Simulation summary

Ca3SeS2 in P-3m1, at 300 K; r2SCAN; lattice thermal conductivity along the a axis within a single 100 nm grain: 7.7 W m-1 K-1; lattice thermal conductivity along the b axis within a single 100 nm grain: 7.7 W m-1 K-1; lattice contribution to the thermal conductivity along c within one grain of size 100 nm: 5.7 W m-1 K-1
KAgCO<sub>3</sub> in Ibca, no. 73, at 300 K; r2SCAN; lattice thermal conductivity along the a axis within a single 100 nm grain: 1.3 W m-1 K-1; lattice thermal conductivity along the b axis within a single 100 nm grain: 1.3 W m-1 K-1; lattice contribution to the thermal conductivity along c within one grain of size 100 nm: 1.1 W m-1 K-1
Na2Ba2B10O17(OH)2 in C2, at 600 K; r2SCAN; lattice thermal conductivity along the a axis within a single 100 nm grain: 1.9 W m-1 K-1; lattice thermal conductivity along the b axis within a single 100 nm grain: 1.6 W m-1 K-1; lattice contribution to the thermal conductivity along c within one grain of size 100 nm: 1.1 W m-1 K-1
marcasite RuP<sub>2</sub>, at 300 K; r2SCAN; lattice thermal conductivity along the a axis within a single 100 nm grain: 19 W m-1 K-1; lattice thermal conductivity along the b axis within a single 100 nm grain: 21 W m-1 K-1; lattice contribution to the thermal conductivity along c within one grain of size 100 nm: 23 W m-1 K-1
GaTe in R3m, no. 160, at 600 K; r2SCAN+rVV10; lattice thermal conductivity along the a axis within a single 100 nm grain: 4.7 W m-1 K-1; lattice thermal conductivity along the b axis within a single 100 nm grain: 4.7 W m-1 K-1; lattice contribution to the thermal conductivity along c within one grain of size 100 nm: 0.44 W m-1 K-1
GdScS<sub>3</sub> in Pnma, no. 62, at 300 K; r2SCAN; lattice thermal conductivity along the a axis within a single 100 nm grain: 1.6 W m-1 K-1; lattice thermal conductivity along the b axis within a single 100 nm grain: 1.7 W m-1 K-1; lattice contribution to the thermal conductivity along c within one grain of size 100 nm: 1.5 W m-1 K-1
Cu<sub>2</sub>MgSnTe<sub>4</sub> in P-42m, no. 111, at 300 K; r2SCAN+rVV10 (remark: metallic, and in good metals electrons carry most of the heat; the lattice part leaves out scattering by electrons, so may be too high); lattice thermal conductivity along the a axis within a single 100 nm grain: 3.7 W m-1 K-1; lattice thermal conductivity along the b axis within a single 100 nm grain: 3.7 W m-1 K-1; lattice contribution to the thermal conductivity along c within one grain of size 100 nm: 3.0 W m-1 K-1
Zn<sub>2</sub>GeSiN<sub>4</sub> in I-42m, no. 121, at 300 K; r2SCAN; lattice thermal conductivity along the a axis within a single 100 nm grain: 20 W m-1 K-1; lattice thermal conductivity along the b axis within a single 100 nm grain: 20 W m-1 K-1; lattice contribution to the thermal conductivity along c within one grain of size 100 nm: 14 W m-1 K-1
MnSn<sub>2</sub>Te<sub>4</sub> in C2/m, no. 12, at 300 K; r2SCAN+rVV10; lattice thermal conductivity along the a axis within a single 100 nm grain: 0.74 W m-1 K-1; lattice thermal conductivity along the b axis within a single 100 nm grain: 1.0 W m-1 K-1; lattice contribution to the thermal conductivity along c within one grain of size 100 nm: 0.66 W m-1 K-1
Ba<sub>2</sub>SrCaS<sub>4</sub> in P2/m, no. 10, at 600 K; r2SCAN+rVV10; lattice thermal conductivity along the a axis within a single 100 nm grain: 1.5 W m-1 K-1; lattice thermal conductivity along the b axis within a single 100 nm grain: 1.7 W m-1 K-1; lattice contribution to the thermal conductivity along c within one grain of size 100 nm: 1.4 W m-1 K-1
LiMg<sub>2</sub>ReN<sub>4</sub> in Pmn2<sub>1</sub>, no. 31, at 600 K; r2SCAN; lattice thermal conductivity along the a axis within a single 100 nm grain: 4.5 W m-1 K-1; lattice thermal conductivity along the b axis within a single 100 nm grain: 4.6 W m-1 K-1; lattice contribution to the thermal conductivity along c within one grain of size 100 nm: 6.3 W m-1 K-1
MgO in P63/mmc, at 300 K; r2SCAN; lattice thermal conductivity along the a axis within a single 100 nm grain: 21 W m-1 K-1; lattice thermal conductivity along the b axis within a single 100 nm grain: 21 W m-1 K-1; lattice contribution to the thermal conductivity along c within one grain of size 100 nm: 11 W m-1 K-1